{"compound": "Al5W", "space_group": "P6322", "method": "PET-MAD-S 1.6 (machine-learned potential)", "heat of formation [eV per atom]": -0.18}
{"compound": "Al2Co", "space_group": "Fm-3m", "method": "DFT (LDA)", "heat of formation [eV per atom]": -0.30}
{"compound": "Y4AsTe3", "space_group": "Cmmm", "method": "DFT-PBEsol", "heat of formation [eV per atom]": -1.47}
{"compound": "Pt2TaMg", "space_group": "P4/mmm", "method": "DFT-HSE06", "heat of formation [eV per atom]": -0.88}
{"compound": "Ga4Pt3Ca", "space_group": "P4/mmm", "method": "DFT-r2SCAN", "heat of formation [eV per atom]": -0.79}
{"compound": "In2Ag3Cu", "space_group": "P2/m", "method": "DFT (LDA)", "heat of formation [eV per atom]": 0.00}
{"compound": "NbSn2", "space_group": "I4/mcm", "method": "rSCAN", "heat of formation [eV per atom]": -0.09}
{"compound": "Al3ZnSc2", "space_group": "R-3m", "method": "r2SCAN-L", "heat of formation [eV per atom]": -0.50}
{"compound": "Ti2LaSrO6", "space_group": "I-42m", "method": "WC", "remark": "doubtful: it includes the strain energy of another functional's geometry", "heat of formation [eV per atom]": -3.33}
{"compound": "ZnCd2Sn2Te5", "space_group": "R3m", "method": "PET-OMat-S+D3(BJ) (machine-learned potential)", "heat of formation [eV per atom]": -0.20}
{"compound": "Sc3SeTe2", "space_group": "Immm", "method": "DFT-PBEsol", "heat of formation [eV per atom]": -1.34}
{"compound": "Ga2InLuN4", "space_group": "P3m1", "method": "WC", "heat of formation [eV per atom]": -0.76}
{"compound": "SnCuHf", "space_group": "F-43m", "method": "PET-OMat-S (machine-learned potential)", "heat of formation [eV per atom]": -0.17}
{"compound": "Cu6Y2B", "space_group": "Fm-3m", "method": "vdW-DF2", "heat of formation [eV per atom]": -0.04}
{"compound": "W2Ti2GeSi", "space_group": "P4mm", "method": "DFT-HSE06", "heat of formation [eV per atom]": -0.37}
{"compound": "AlMgPt6", "space_group": "Fm-3m", "method": "PET-OMat-S (machine-learned potential)", "heat of formation [eV per atom]": -0.65}
{"compound": "Au5LaF8", "space_group": "I-4m2", "method": "DFT-HSE06", "heat of formation [eV per atom]": -1.57}
{"compound": "Na3PTe4", "space_group": "I-43m", "method": "DFT-r2SCAN", "heat of formation [eV per atom]": -0.62}
{"compound": "LiBSe2", "space_group": "I-42d", "method": "MACE-MPA-0 (machine-learned potential)", "heat of formation [eV per atom]": -0.55}
{"compound": "InSb3N2As2", "space_group": "P3m1", "method": "DFT-HSE06", "heat of formation [eV per atom]": 0.45}
{"compound": "FrPtCl5F", "space_group": "Cm", "method": "DFT-r2SCAN", "heat of formation [eV per atom]": -1.11}
{"compound": "In2AuAgSe4", "space_group": "I-4", "method": "DFT-HSE06", "heat of formation [eV per atom]": -0.47}
{"compound": "Mo2Ru3Nb4", "space_group": "P-3m1", "method": "MACE-MPA-0 (machine-learned potential)", "heat of formation [eV per atom]": -0.13}
{"compound": "Al2NiPt", "space_group": "P4/mmm", "method": "DFT-PBEsol", "heat of formation [eV per atom]": -0.81}
{"compound": "Al2InSe3", "space_group": "C2/m", "method": "DFT (LDA)", "remark": "doubtful: it includes the strain energy of another functional's geometry", "heat of formation [eV per atom]": -0.59}
{"compound": "SnAgAuPd2", "space_group": "P3m1", "method": "DFT-PBEsol", "heat of formation [eV per atom]": -0.19}
{"compound": "BiCdCaK2Sb", "space_group": "I212121", "method": "DFT-HSE06", "heat of formation [eV per atom]": -0.69}
{"compound": "ordered HgS0.4Se0.6", "space_group": "I-4m2", "method": "DFT-r2SCAN", "heat of formation [eV per atom]": -0.24}
{"compound": "Cd4Br5Cl3", "space_group": "Pm", "method": "r2SCAN+D4", "heat of formation [eV per atom]": -1.30}
{"compound": "KNO2", "space_group": "Imm2", "method": "RPA@r2SCAN", "heat of formation [eV per atom]": -0.96, "lab value": "KNO2 (phase not stated): formation enthalpy = -88.5 kcal/mol (298 K)"}
{"compound": "ThSeF2", "space_group": "Pmmn", "method": "DFT-HSE06", "heat of formation [eV per atom]": -3.42}
{"compound": "AgBaO4", "space_group": "P-1", "method": "DFT-HSE06", "heat of formation [eV per atom]": -0.79}